RuY2Si [P4/mmm], cell parameters taken from Y2RuAl
functional: DFT-LDA
density of states N(E) averaged over approximately E_F ± 0.2 eV: 0.477 states/eV per atom
Fermi velocity averaged over the Fermi surface: 5.408 10⁵ m/s

In4GaAs2Bi3 [R3m], on the lattice of In4GaAs2Sb3
functional: r2SCAN meta-GGA
avg. NN distance r_NN: 2.682 Å
⟨d_NN⟩ (Bi site, 4-fold coordination): 2.782 Å

MnCs2Cl4Br2 [I4/mmm]
functional: r2SCAN meta-GGA
electron effective mass m*: 0.92 mₑ

ScNaRb2Cl6 [Fm-3m]
functional: HSE06 hybrid DFT
average volume per atom: 28.5 Å³ per atom